DFT results

| Formula | System | Functional | Remark | Initial-state chemical shift of the O 1s binding energy from its mean in the defect-free film [eV] | Initial-state contribution to the O 1s binding energy shift, referenced to the same atom with no defect present [eV] |
|---|---|---|---|---|---|
| amorphous InGaZnO4 generated with a cooling rate of 3 K/ps | O atom (bonded to 1 In, 1 Ga and 2 Zn; 3.82 Å from the defect) at interstitial H (charge -1; as H on metal; nearest metals Ga at 1.6 Å, Zn at 1.8 Å, Zn at 2.5 Å, Ga at 2.6 Å and Zn at 2.7 Å) | r2SCAN | not checked against measurements; a learned potential made the glass; usually not the lowest form at this charge; without the cell's charged background, about 0.2 eV higher per unit of positive charge; with the core hole its sign may differ | 0.26 | -0.26 |